Simulation summary

formula & symmetry & case & functional & remark & result \\
\hline
Co3Pt & No. 139 & - & PBEsol+SOC & - & total magnetic moment per atom 1.34 Bohr magnetons per atom \\
Ti2Pb & No. 63 & - & rev-vdW-DF2 & doubtful: it includes the strain energy of another functional's geometry & formation energy from the elements -0.07 eV/atom \\
Hf2OsIn3 & No. 194 & - & r2SCAN meta-GGA & - & electronic DOS in a window of about ±0.4 eV centered on the Fermi energy 0.610 states/eV per atom \\
BaEuZn4Si3Ge & Amm2 & 1 + 1 superlattice & DFT (PBEsol) & - & near-EF spin polarization 57.50 %; maximum atom-resolved spin moment 6.807 μ_B \\